Simulation summary

Within derived from AMSET without the carriers' screening of phonons (r2SCAN's bands fitted to HSE06's, with spin-orbit coupling), and from the phonons' Boltzmann equation (r2SCAN+D4), AuBiSe (Pca2_1) is found to have a figure of merit zT at 600 K and optimal electron doping, with κl scaled from its 300 K value of 1.204.
Within strained cells' levels (r2SCAN, without spin-orbit coupling), Mg2BaO3 (Immm) is found to have an electron deformation potential of 2.1 eV.